With r2SCAN+rVV10, we obtain for an antipolar Pbca Hf₀.₅Zr₀.₅O₂ (100) slab in vacuum (7 cation layers) (indexed on a 10.0 × 5.2 × 5.1 Å cell, Hf and Zr in alternate planes, bare) (remark: not checked against measurements) an effective coordination number in cation layer 7, counted from the surface with the higher vacuum level of 5.4.